DFT results

TlGdS₂ (#166)
functional: DD-r2SCANH
calculated widest gap near the Fermi level: 2.099 eV
calculated gap between filled and empty levels: 2.099 eV
largest spin moment on one atom: 7.022 μB

SnGeTe₂, antimony replacing tellurium (Sb_Te) (5-fold site) in a sheet, 1 in 18
functional: hybrid DFT (HSE06)
remark: doubtful: it includes the strain energy of another functional's geometry
substitution energy: 1.07 eV

Hg₆SSe₂Te₃ (#1), neutral selenium on the tellurium site (Se_Te) (site 1 of 3), 36-atom cell, from the pure elements
functional: TM
remark: doubtful: it includes the strain energy of another functional's geometry
defect formation energy: -0.17 eV

NaBH3 (P-1), K substituting for Na, 1 in 12
functional: DFT (r2SCAN)
lattice constant a: 4.475 Å
lattice constant b: 4.855 Å
lattice constant c: 5.549 Å
mean distance from the doped site to its 5 nearest neighbours: 2.541 Å
change in volume per atom: 3.093 %

Al₅InAs₆ (#5), neutral arsenic on the indium site (As_In), 48-atom cell
functional: LAK
remark: doubtful
calculated widest gap near the Fermi level: 1.037 eV

In₂AuNi (#164), (10-10) facet, 14.4 Å film
functional: hybrid DFT (HSE06)
density of states within about 0.2 eV of the Fermi level: 0.315 states/eV per atom

AlYMg (#189)
functional: hybrid DFT (HSE06)
density of states within about 0.2 eV of the Fermi level: 0.158 states/eV per atom

NiMoP (#62)
functional: DFT (r2SCAN)
energy of formation: -0.55 eV per atom

TlSe-type GaInSe₂, neutral gallium vacancy (V_Ga), 32-atom cell, from the pure elements
functional: PET-OMAD-S (machine-learned potential)
defect formation energy: 2.22 eV

SnPbSe₂ (#10), phosphorus replacing selenium (P_Se) (site 4 of 4), 1 in 16
functional: DFT (LDA)
remark: doubtful
substitution energy: 1.08 eV

LiNbO3-type lithium metatantalate, arsenic replacing lithium (As_Li), 1 in 8
functional: DFT (LDA)
substitution energy: 5.93 eV

In₂SeS (#44)
functional: HSE06+D3(BJ)
remark: doubtful: it includes the strain energy of another functional's geometry
energy of formation: -0.64 eV per atom

ditantalum silicide (#140), zinc replacing silicon (Zn_Si), 1 in 8
functional: hybrid DFT (HSE06)
density of states within about 0.4 eV of the Fermi level: 0.436 states/eV per atom

GaPd₂La (#166), (10-10) facet, 7.6 Å film
functional: DFT (r2SCAN)
density of states within about 0.2 eV of the Fermi level: 0.616 states/eV per atom

SrCu2SnSb2 (P-3m1), neutral Cu vacancy, 24-atom cell, from the pure elements
functional: DFT (r2SCAN)
defect formation energy: 0.05 eV

CoCu8 (I4/mmm)
functional: MACE-MPA-0 (machine-learned potential)
energy of formation: 0.08 eV per atom